Relaxed structures from a DFT study of RhCl3 adsorbed on Rh(111) precovered with 9.9 O per nm²

They can include metastable forms and reference structures, such as a clean host or a free molecule. Learned potentials proposed many of the starting structures, and made any amorphous part.

A slab (Cl3O10Rh65), relaxed in rev-vdW-DF2 with the first 32 atoms held:
78
Lattice="10.7803 0 0 -5.3901 9.336 0 0 0 22.5" pbc="T T F"
Rh 0 1.556 6
Rh 2.695 1.556 6
Rh 5.39 1.556 6
Rh 8.085 1.556 6
Rh -1.347 3.89 6
Rh 1.347 3.89 6
Rh 4.043 3.89 6
Rh 6.738 3.89 6
Rh -2.695 6.224 6
Rh 0 6.224 6
Rh 2.695 6.224 6
Rh 5.39 6.224 6
Rh -4.043 8.558 6
Rh -1.348 8.558 6
Rh 1.348 8.558 6
Rh 4.043 8.558 6
Rh 1.347 0.778 8.2
Rh 4.043 0.778 8.2
Rh 6.738 0.778 8.2
Rh 9.433 0.778 8.2
Rh 0 3.112 8.2
Rh 2.695 3.112 8.2
Rh 5.39 3.112 8.2
Rh 8.085 3.112 8.2
Rh -1.347 5.446 8.2
Rh 1.347 5.446 8.2
Rh 4.043 5.446 8.2
Rh 6.738 5.446 8.2
Rh -2.695 7.78 8.2
Rh 0 7.78 8.2
Rh 2.695 7.78 8.2
Rh 5.39 7.78 8.2
Rh 4.036 2.346 10.347
Rh 2.686 9.33 10.347
Rh 2.695 0.002 10.402
Rh 5.383 0.009 10.373
Rh 1.342 2.337 10.381
Rh 6.733 2.341 10.367
Rh 9.423 2.337 10.373
Rh -2.687 4.66 10.397
Rh 0.002 4.67 10.388
Rh 2.695 4.671 10.355
Rh 5.379 4.669 10.354
Rh -4.038 7.006 10.404
Rh -1.344 7.002 10.372
Rh 1.35 7.018 10.403
Rh 4.047 6.995 10.379
Rh -5.373 9.333 10.378
Rh -0.048 1.527 12.535
Rh 8.049 1.554 12.503
Rh 4.056 8.551 12.49
Rh 2.63 1.563 12.63
Rh 5.368 1.59 12.586
Rh 1.327 3.865 12.601
Rh 6.727 3.867 12.635
Rh 2.718 6.278 12.639
Rh 5.368 6.259 12.635
Rh -1.371 3.764 12.663
Rh -2.719 6.194 12.661
Rh 0.033 6.24 12.68
Rh -4.151 8.622 12.745
Rh -1.322 8.601 12.674
Rh 1.455 8.63 12.684
Rh 4.015 3.901 13.013
O 4.019 0.827 13.829
O -1.341 5.354 13.793
O 1.38 5.429 13.823
O 6.708 5.433 13.841
O -2.715 7.791 13.788
O 0.093 7.834 13.843
O 2.491 3.019 13.938
O 5.533 3.026 13.93
O 4.042 5.643 13.94
O 7.412 0.664 14.16
Rh 9.249 0.291 14.763
Cl -0.871 2.591 14.773
Cl -4.699 9.081 15.117
Cl 3.136 7.798 15.829

A slab (Cl3O10Rh65), relaxed in rev-vdW-DF2 with the first 32 atoms held:
78
Lattice="10.7803 0 0 -5.3901 9.336 0 0 0 22.5" pbc="T T F"
Rh 0 1.556 6
Rh 2.695 1.556 6
Rh 5.39 1.556 6
Rh 8.085 1.556 6
Rh -1.347 3.89 6
Rh 1.347 3.89 6
Rh 4.043 3.89 6
Rh 6.738 3.89 6
Rh -2.695 6.224 6
Rh 0 6.224 6
Rh 2.695 6.224 6
Rh 5.39 6.224 6
Rh -4.043 8.558 6
Rh -1.348 8.558 6
Rh 1.348 8.558 6
Rh 4.043 8.558 6
Rh 1.347 0.778 8.2
Rh 4.043 0.778 8.2
Rh 6.738 0.778 8.2
Rh 9.433 0.778 8.2
Rh 0 3.112 8.2
Rh 2.695 3.112 8.2
Rh 5.39 3.112 8.2
Rh 8.085 3.112 8.2
Rh -1.347 5.446 8.2
Rh 1.347 5.446 8.2
Rh 4.043 5.446 8.2
Rh 6.738 5.446 8.2
Rh -2.695 7.78 8.2
Rh 0 7.78 8.2
Rh 2.695 7.78 8.2
Rh 5.39 7.78 8.2
Rh 6.741 2.337 10.342
Rh 5.385 4.661 10.347
Rh 8.082 4.654 10.34
Rh 5.391 0.006 10.365
Rh -1.327 2.325 10.369
Rh 1.365 2.319 10.422
Rh 4.034 2.332 10.395
Rh 0.003 4.661 10.391
Rh 2.68 4.657 10.412
Rh -1.356 6.997 10.361
Rh 1.351 6.995 10.373
Rh 4.048 7.009 10.389
Rh 6.736 6.994 10.386
Rh -2.697 9.32 10.391
Rh 2.699 9.333 10.379
Rh 5.396 9.316 10.369
Rh -0.024 1.541 12.509
Rh -1.401 8.581 12.543
Rh 2.719 1.529 12.623
Rh 5.354 1.547 12.6
Rh 8.078 1.55 12.589
Rh -1.336 3.874 12.614
Rh 3.997 3.863 12.631
Rh -2.705 6.23 12.596
Rh 5.404 6.23 12.602
Rh -4.001 8.503 12.597
Rh 1.319 3.763 12.719
Rh -0.045 6.245 12.677
Rh 2.749 6.261 12.656
Rh 1.339 8.578 12.718
Rh 4.161 8.613 12.679
Rh 6.737 3.865 12.882
O 6.715 0.821 13.841
O -1.382 5.433 13.836
O 1.376 5.429 13.76
O 4.069 5.429 13.831
O 2.797 7.829 13.849
O -0.151 7.862 13.845
O 5.251 3.037 13.886
O 8.224 3.024 13.88
O 6.736 5.55 13.873
O 10.007 0.678 14.158
Rh 1.075 0.874 14.81
Cl 0.796 3.143 15.048
Cl -4.048 7.975 15.026
Cl 3.337 1.216 15.052

A slab (Cl3O10Rh65), relaxed in rev-vdW-DF2 with the first 32 atoms held:
78
Lattice="10.7803 0 0 -5.3901 9.336 0 0 0 22.5" pbc="T T F"
Rh 0 1.556 6
Rh 2.695 1.556 6
Rh 5.39 1.556 6
Rh 8.085 1.556 6
Rh -1.347 3.89 6
Rh 1.347 3.89 6
Rh 4.043 3.89 6
Rh 6.738 3.89 6
Rh -2.695 6.224 6
Rh 0 6.224 6
Rh 2.695 6.224 6
Rh 5.39 6.224 6
Rh -4.043 8.558 6
Rh -1.348 8.558 6
Rh 1.348 8.558 6
Rh 4.043 8.558 6
Rh 1.347 0.778 8.2
Rh 4.043 0.778 8.2
Rh 6.738 0.778 8.2
Rh 9.433 0.778 8.2
Rh 0 3.112 8.2
Rh 2.695 3.112 8.2
Rh 5.39 3.112 8.2
Rh 8.085 3.112 8.2
Rh -1.347 5.446 8.2
Rh 1.347 5.446 8.2
Rh 4.043 5.446 8.2
Rh 6.738 5.446 8.2
Rh -2.695 7.78 8.2
Rh 0 7.78 8.2
Rh 2.695 7.78 8.2
Rh 5.39 7.78 8.2
Rh 5.382 4.658 10.331
Rh 2.696 9.332 10.349
Rh 5.398 0.001 10.373
Rh 1.349 2.329 10.372
Rh 4.04 2.332 10.4
Rh 6.735 2.337 10.378
Rh 9.426 2.337 10.371
Rh -0.001 4.663 10.404
Rh 2.683 4.662 10.408
Rh 8.089 4.652 10.379
Rh -1.345 7.001 10.378
Rh 1.353 6.998 10.386
Rh 4.046 6.99 10.376
Rh 6.738 6.992 10.373
Rh -2.69 9.33 10.384
Rh 5.388 9.316 10.357
Rh -0.054 1.495 12.46
Rh 8.124 1.567 12.545
Rh 2.588 1.562 12.645
Rh -2.737 6.28 12.569
Rh 5.41 6.251 12.627
Rh -4.064 8.549 12.555
Rh -1.391 8.555 12.593
Rh 4.104 8.571 12.561
Rh 1.331 3.739 12.688
Rh -1.374 3.771 12.725
Rh 4.027 3.866 12.65
Rh 6.76 3.909 12.668
Rh 0.025 6.201 12.685
Rh 2.713 6.211 12.729
Rh 5.383 1.565 12.758
Rh 1.391 8.591 12.774
O 3.916 0.746 13.843
O -1.424 5.461 13.755
O 6.887 0.882 13.879
O 5.395 3.153 13.879
O 1.336 5.32 13.861
O 4.091 5.434 13.854
O 6.765 5.527 13.857
O -0.084 7.787 13.854
O 2.871 7.848 13.869
O 1.653 2.41 14.266
Cl -3.954 8.66 14.896
Rh 0.181 1.301 14.961
Cl -1.257 3.083 15.028
Cl 9.566 0.228 16.365

A slab (Cl3O10Rh65), relaxed in rev-vdW-DF2 with the first 32 atoms held:
78
Lattice="10.7803 0 0 -5.3901 9.336 0 0 0 22.5" pbc="T T F"
Rh 0 1.556 6
Rh 2.695 1.556 6
Rh 5.39 1.556 6
Rh 8.085 1.556 6
Rh -1.347 3.89 6
Rh 1.347 3.89 6
Rh 4.043 3.89 6
Rh 6.738 3.89 6
Rh -2.695 6.224 6
Rh 0 6.224 6
Rh 2.695 6.224 6
Rh 5.39 6.224 6
Rh -4.043 8.558 6
Rh -1.348 8.558 6
Rh 1.348 8.558 6
Rh 4.043 8.558 6
Rh 1.347 0.778 8.2
Rh 4.043 0.778 8.2
Rh 6.738 0.778 8.2
Rh 9.433 0.778 8.2
Rh 0 3.112 8.2
Rh 2.695 3.112 8.2
Rh 5.39 3.112 8.2
Rh 8.085 3.112 8.2
Rh -1.347 5.446 8.2
Rh 1.347 5.446 8.2
Rh 4.043 5.446 8.2
Rh 6.738 5.446 8.2
Rh -2.695 7.78 8.2
Rh 0 7.78 8.2
Rh 2.695 7.78 8.2
Rh 5.39 7.78 8.2
Rh 5.388 4.676 10.324
Rh 2.682 9.325 10.344
Rh 5.383 0.003 10.378
Rh 1.335 2.334 10.359
Rh 4.032 2.342 10.356
Rh 6.741 2.336 10.371
Rh 9.429 2.331 10.396
Rh -2.687 4.666 10.397
Rh -0.012 4.671 10.383
Rh 2.69 4.665 10.365
Rh -4.037 7.012 10.409
Rh -1.345 7.001 10.386
Rh 1.347 7.013 10.402
Rh 4.046 7 10.382
Rh -5.376 9.331 10.383
Rh -2.695 9.332 10.384
Rh 8.044 1.541 12.508
Rh 4.042 8.559 12.49
Rh -0.025 1.53 12.589
Rh 2.645 1.594 12.602
Rh 5.347 1.583 12.578
Rh 1.351 3.861 12.607
Rh 6.73 3.867 12.643
Rh 2.698 6.264 12.632
Rh 5.368 6.265 12.645
Rh -1.406 3.746 12.698
Rh 4.04 3.913 12.658
Rh -2.712 6.208 12.679
Rh 0.042 6.21 12.715
Rh -1.354 8.619 12.725
Rh 1.432 8.607 12.667
Rh -4.17 8.585 12.75
O -1.343 5.35 13.81
O 6.705 5.433 13.847
O -2.74 7.795 13.828
O 3.992 0.877 13.856
O 1.302 2.34 13.85
O 5.411 3.08 13.855
O 1.405 5.383 13.858
O 4.026 5.501 13.853
O 0.081 7.826 13.851
O 7.32 0.655 14.129
Rh 9.182 0.369 14.759
Cl -1.392 2.71 14.99
Cl -4.772 9.134 15.149
Cl 3.148 7.751 15.652

A slab (Cl3O10Rh65), relaxed in rev-vdW-DF2 with the first 32 atoms held:
78
Lattice="10.7803 0 0 -5.3901 9.336 0 0 0 22.5" pbc="T T F"
Rh 0 1.556 6
Rh 2.695 1.556 6
Rh 5.39 1.556 6
Rh 8.085 1.556 6
Rh -1.347 3.89 6
Rh 1.347 3.89 6
Rh 4.043 3.89 6
Rh 6.738 3.89 6
Rh -2.695 6.224 6
Rh 0 6.224 6
Rh 2.695 6.224 6
Rh 5.39 6.224 6
Rh -4.043 8.558 6
Rh -1.348 8.558 6
Rh 1.348 8.558 6
Rh 4.043 8.558 6
Rh 1.347 0.778 8.2
Rh 4.043 0.778 8.2
Rh 6.738 0.778 8.2
Rh 9.433 0.778 8.2
Rh 0 3.112 8.2
Rh 2.695 3.112 8.2
Rh 5.39 3.112 8.2
Rh 8.085 3.112 8.2
Rh -1.347 5.446 8.2
Rh 1.347 5.446 8.2
Rh 4.043 5.446 8.2
Rh 6.738 5.446 8.2
Rh -2.695 7.78 8.2
Rh 0 7.78 8.2
Rh 2.695 7.78 8.2
Rh 5.39 7.78 8.2
Rh 6.733 2.341 10.326
Rh 5.375 9.329 10.344
Rh 2.709 0.01 10.37
Rh 5.389 0.003 10.409
Rh 8.08 0.002 10.371
Rh -1.344 2.338 10.385
Rh 1.329 2.333 10.373
Rh 4.04 2.335 10.377
Rh 0.002 4.666 10.384
Rh 2.7 4.674 10.368
Rh 5.384 4.682 10.416
Rh 8.069 4.676 10.358
Rh -1.34 7.013 10.378
Rh 1.347 7 10.38
Rh 4.032 7.009 10.402
Rh 6.732 6.99 10.367
Rh -4.002 8.561 12.448
Rh -2.714 6.274 12.549
Rh -0.038 1.546 12.584
Rh 2.635 1.504 12.558
Rh 5.368 1.559 12.64
Rh 8.083 1.592 12.6
Rh 1.287 3.808 12.62
Rh -1.332 3.89 12.647
Rh 4.128 8.616 12.623
Rh 4.04 3.864 12.707
Rh 6.754 3.932 12.669
Rh -0.045 6.212 12.687
Rh 2.703 6.234 12.717
Rh 5.53 6.296 12.709
Rh 1.37 8.594 12.695
Rh -1.446 8.672 12.763
O 6.749 0.824 13.846
O 2.641 2.994 13.822
O 1.312 5.351 13.842
O -1.478 5.478 13.841
O 4.133 5.473 13.814
O -0.04 7.809 13.809
O 2.794 7.835 13.844
O 5.413 3.099 13.867
O 8.136 3.12 13.859
O 10.054 0.53 14.163
Rh 1.094 0.161 14.817
Cl 6.164 7.19 14.905
Cl -2.026 9.19 15.141
Cl 1.004 2.104 15.96

A slab (O10Rh64), relaxed in rev-vdW-DF2 with the first 32 atoms held:
74
Lattice="10.7803 0 0 -5.3901 9.336 0 0 0 22.5" pbc="T T F"
Rh 0 1.556 6
Rh 2.695 1.556 6
Rh 5.39 1.556 6
Rh 8.085 1.556 6
Rh -1.347 3.89 6
Rh 1.347 3.89 6
Rh 4.043 3.89 6
Rh 6.738 3.89 6
Rh -2.695 6.224 6
Rh 0 6.224 6
Rh 2.695 6.224 6
Rh 5.39 6.224 6
Rh -4.043 8.558 6
Rh -1.348 8.558 6
Rh 1.348 8.558 6
Rh 4.043 8.558 6
Rh 1.347 0.778 8.2
Rh 4.043 0.778 8.2
Rh 6.738 0.778 8.2
Rh 9.433 0.778 8.2
Rh 0 3.112 8.2
Rh 2.695 3.112 8.2
Rh 5.39 3.112 8.2
Rh 8.085 3.112 8.2
Rh -1.347 5.446 8.2
Rh 1.347 5.446 8.2
Rh 4.043 5.446 8.2
Rh 6.738 5.446 8.2
Rh -2.695 7.78 8.2
Rh 0 7.78 8.2
Rh 2.695 7.78 8.2
Rh 5.39 7.78 8.2
Rh 1.357 2.338 10.343
Rh 5.382 4.665 10.335
Rh 8.079 4.652 10.349
Rh 5.399 0.002 10.383
Rh 8.08 0 10.356
Rh 10.771 0.003 10.368
Rh -1.345 2.333 10.374
Rh 4.039 2.334 10.403
Rh 6.729 2.336 10.391
Rh 0.006 4.669 10.36
Rh 2.69 4.666 10.403
Rh -1.345 7.001 10.399
Rh 1.349 7.003 10.398
Rh 4.042 6.995 10.379
Rh 6.739 6.994 10.375
Rh -2.686 9.33 10.362
Rh -0.056 1.541 12.544
Rh -4.088 8.553 12.499
Rh 2.588 1.554 12.62
Rh 8.133 1.612 12.578
Rh -1.404 3.83 12.561
Rh 1.345 3.799 12.631
Rh -2.692 6.262 12.636
Rh 5.418 6.286 12.65
Rh -1.446 8.572 12.627
Rh 4.101 8.604 12.569
Rh 4.029 3.886 12.653
Rh 6.746 3.905 12.68
Rh -0.012 6.16 12.726
Rh 2.69 6.239 12.735
Rh 5.344 1.552 12.781
Rh 1.375 8.596 12.768
O -1.409 5.302 13.841
O 4.084 5.461 13.843
O -0.112 7.788 13.845
O 3.861 0.755 13.894
O 6.88 0.893 13.881
O 1.183 2.239 13.911
O 5.375 3.156 13.884
O 1.345 5.321 13.881
O 6.763 5.53 13.869
O 2.868 7.876 13.878
